DFT results

Compound; Symmetry; System; Functional; Remark; Result
SrIn; Fdd2; r2SCAN structure, axes c < a < b; r²SCAN; its Fermi surface is small, so slight doping could change this greatly; "areal ballistic conductance for transport normal to the (001) plane 0.0343 ×10¹⁵ S/m²; areal ballistic conductance for transport normal to the (100) plane 0.0602 ×10¹⁵ S/m²; areal ballistic conductance for transport normal to the (010) plane 0.0404 ×10¹⁵ S/m²; areal ballistic conductance for transport normal to the (110) plane 0.0582 ×10¹⁵ S/m²; areal ballistic conductance for transport normal to the (101) plane 0.0484 ×10¹⁵ S/m²; areal ballistic conductance for transport normal to the (011) plane 0.0354 ×10¹⁵ S/m²"
NiAs-type SnIr; -; -; HSE; not checked against measurements; "areal ballistic conductance for transport normal to the (0001) plane 0.580 ×10¹⁵ S/m²; areal ballistic conductance for transport normal to the (101̄0) plane 0.725 ×10¹⁵ S/m²; areal ballistic conductance for transport normal to the (112̄0) plane 0.713 ×10¹⁵ S/m²; areal ballistic conductance for transport normal to the (101̄1) plane 0.675 ×10¹⁵ S/m²; ⟨G/A⟩ in the ballistic limit, averaged over all plane normals 0.660 ×10¹⁵ S/m²"
D03 AlCu₃; -; -; LAK; "not checked against measurements; the lattice has imaginary phonons at 295 K in one or more functionals"; "areal ballistic conductance for transport normal to the (001) plane 1.03 ×10¹⁵ S/m²; areal ballistic conductance for transport normal to the (110) plane 1.02 ×10¹⁵ S/m²; areal ballistic conductance for transport normal to the (111) plane 1.08 ×10¹⁵ S/m²; ⟨G/A⟩ in the ballistic limit, averaged over all plane normals 1.04 ×10¹⁵ S/m²"
hexagonal Ru₂B₃; P6₃/mmc; -; TASK; not checked against measurements; "areal ballistic conductance for transport normal to the (0001) plane 0.353 ×10¹⁵ S/m²; areal ballistic conductance for transport normal to the (101̄0) plane 0.513 ×10¹⁵ S/m²; areal ballistic conductance for transport normal to the (112̄0) plane 0.543 ×10¹⁵ S/m²; areal ballistic conductance for transport normal to the (101̄1) plane 0.525 ×10¹⁵ S/m²; ⟨G/A⟩ in the ballistic limit, averaged over all plane normals 0.513 ×10¹⁵ S/m²"
tetragonal GaZr₂; I4/mcm; structure optimized with r2SCAN; LAK; -; "areal ballistic conductance for transport normal to the (001) plane 0.658 ×10¹⁵ S/m²; areal ballistic conductance for transport normal to the (100) plane 0.513 ×10¹⁵ S/m²; areal ballistic conductance for transport normal to the (110) plane 0.504 ×10¹⁵ S/m²; areal ballistic conductance for transport normal to the (101) plane 0.673 ×10¹⁵ S/m²; areal ballistic conductance for transport normal to the (111) plane 0.638 ×10¹⁵ S/m²"
orthorhombic PtScSi; Pnma; r2SCAN cell and atomic positions, with c > a > b; LAK; -; "areal ballistic conductance for transport normal to the (001) plane 0.269 ×10¹⁵ S/m²; areal ballistic conductance for transport normal to the (100) plane 0.341 ×10¹⁵ S/m²; areal ballistic conductance for transport normal to the (010) plane 0.601 ×10¹⁵ S/m²; areal ballistic conductance for transport normal to the (110) plane 0.531 ×10¹⁵ S/m²; areal ballistic conductance for transport normal to the (101) plane 0.318 ×10¹⁵ S/m²; areal ballistic conductance for transport normal to the (011) plane 0.546 ×10¹⁵ S/m²"
orthorhombic RuSb; Pnma; -; GGA-PBEsol; not checked against measurements; "areal ballistic conductance for transport normal to the (001) plane 0.579 ×10¹⁵ S/m²; areal ballistic conductance for transport normal to the (100) plane 0.527 ×10¹⁵ S/m²; areal ballistic conductance for transport normal to the (010) plane 0.745 ×10¹⁵ S/m²; areal ballistic conductance for transport normal to the (110) plane 0.715 ×10¹⁵ S/m²; areal ballistic conductance for transport normal to the (101) plane 0.524 ×10¹⁵ S/m²; areal ballistic conductance for transport normal to the (011) plane 0.745 ×10¹⁵ S/m²"
hexagonal Rh₃LaSi₂; P6/mmm; structure optimized with r2SCAN; r²SCAN+SOC; -; "areal ballistic conductance for transport normal to the (0001) plane 0.670 ×10¹⁵ S/m²; areal ballistic conductance for transport normal to the (101̄0) plane 0.238 ×10¹⁵ S/m²; areal ballistic conductance for transport normal to the (112̄0) plane 0.238 ×10¹⁵ S/m²; areal ballistic conductance for transport normal to the (101̄1) plane 0.568 ×10¹⁵ S/m²"